Computed values

We ran PET-MAD-S 1.6 (machine-learned potential) on AcNaPo2(11-20) surface (R-3m) (4.8 Å film) and found that its surface energy γ is 0.49 J m-2.